Simulation summary

compound & case & method & effective number of nearest neighbors of Ta & mean bond length of tantalum atoms [Å] & effective number of nearest neighbors of Hf & mean bond length of hafnium atoms [Å] & effective number of nearest neighbors of Zr & mean bond length of zirconium atoms [Å] \\
\hline
antipolar orthorhombic (Pbca) Hf0.5Zr0.5O2 with Ca on 3.12% of the cation sites and Ta on 6.25% of the cation sites & stress-free, one quasi-random Zr15Hf14Ta2CaO64 cell & r²SCAN+rVV10 & 6.7 & 2.049 & 6.8 & 2.134 & 6.8 & 2.147 \\